## ordered PbSe0.5Te0.5 (space group Pm), tellurium-site bismuth (Bi_{Te}) (site 3 of 3), 1 out of 6
PET-MAD-S 1.6 (machine-learned potential) results
substitution energy: 1.3 eV

## In4NAs3 (space group P-4m2), nitrogen-site silicon (Si_{N}), 1 out of 4
SevenNet-0+D3(BJ) (machine-learned potential) results
substitution energy: -0.1 eV

## Ti3PtSi4 (space group Pm), titanium-site molybdenum (Mo_{Ti}) (site 3 of 3), 1 out of 12
DFT (r2SCAN) results
substitution energy: 1.0 eV

## Ir5Al (space group Cmmm), Ag substituting for Ir (site 1 of 3), 1 in 30
optB88-vdW results
remark: doubtful: it includes the strain energy of another functional's geometry
substitution energy: 1.3 eV

## ordered Ta1.75Nb0.25C (space group P3m1), carbon-site germanium (Ge_{C}) (site 4 of 4), 1 out of 16
SOGGA results
remark: doubtful: it includes the strain energy of another functional's geometry
substitution energy: 4.9 eV

## RuIr3 (space group P63/mmc), iridium-site nickel (Ni_{Ir}), 1 out of 18
DFT (PBEsol) results
substitution energy: 0.1 eV

## romarchite (tin(II) oxide), tin-site germanium (Ge_{Sn}), 1 out of 16
hybrid DFT (HSE06) results
remark: doubtful: it includes the strain energy of another functional's geometry
substitution energy: 0.5 eV

## Mg2SnGeN4 (space group Pmn21), tin-site indium (In_{Sn}), 1 out of 4
WC results
remark: doubtful: it includes the strain energy of another functional's geometry
substitution energy: 1.5 eV

## GeBi4Te7 (space group P-3m1), germanium-site molybdenum (Mo_{Ge}), 1 out of 4
r2SCAN+rVV10 results
substitution energy: 1.1 eV

## germanium disulphide (space group Pc), germanium-site silicon (Si_{Ge}) (site 5 of 6), 1 out of 12
MACE-MPA-0 (machine-learned potential) results
substitution energy: -1.0 eV

## Pd3NiSe6 (space group R3), Br substituting for Se (site 1 of 2), 1 in 24
DFT-LDA results
remark: doubtful: it includes the strain energy of another functional's geometry
substitution energy: -0.1 eV

## Sc5Ir6Sn (space group C2/m), scandium-site titanium (Ti_{Sc}) (site 2 of 3), 1 out of 10
DFT (r2SCAN) results
substitution energy: 0.5 eV

## Sc2CoSiGe (space group C2/m), scandium-site hafnium (Hf_{Sc}) (6-fold site), 1 out of 12
rMS-RPBEl results
remark: doubtful: it includes the strain energy of another functional's geometry
substitution energy: 0.3 eV

## Y2CuNi3Ge4 (space group P-4m2), As substituting for Ge (site 2 of 3), 1 in 12
DFT (r2SCAN) results
substitution energy: -0.1 eV

## Cu2ZnSnSe4 (space group I-42m), Sc substituting for Cu, 1 in 10
DFT (r2SCAN) results
substitution energy: -1.7 eV

## Zr6CoIn2 (space group P-62m), zirconium-site scandium (Sc_{Zr}) (13-fold site), 1 out of 18
hybrid DFT (HSE06) results
substitution energy: -0.3 eV

## thortveitite-type indium pyrosilicate, indium-site lead (Pb_{In}), 1 out of 6
PET-OMat-S (machine-learned potential) results
substitution energy: 2.0 eV

## LaNi2In (space group Pmma), indium-site lead (Pb_{In}), 1 out of 8
DFT (PBEsol) results
substitution energy: 0.2 eV

## niobium(II) sulfide (space group P3m1), niobium-site vanadium, 1 out of 18
hybrid DFT (HSE06) results
substitution energy: 0.4 eV

## ZrNi2In5 (space group C2/m), nickel-site iron (Fe_{Ni}), 1 out of 8
PET-OMat-S (machine-learned potential) results
substitution energy: 0.9 eV

## dipalladium silicide (space group P31m), palladium-site scandium (Sc_{Pd}) (4-fold site), 1 out of 18
AM05 results
remark: doubtful: it includes the strain energy of another functional's geometry
substitution energy: 0.8 eV

## orthorhombic ZnSiN2 (space group Pna21), Co substituting for Zn, 1 in 8
MACE-MPA-0 (machine-learned potential) results
substitution energy: 2.0 eV

## Ba2RhAgN (space group P4/mmm), silver-site manganese (Mn_{Ag}), 1 out of 6
DFT (PBEsol) results
substitution energy: 2.5 eV

## MgLaAgIn (space group F-43m), Pb substituting for In, 1 in 8
r2SCAN+SOC results
remark: doubtful: it includes the strain energy of another functional's geometry
substitution energy: 0.0 eV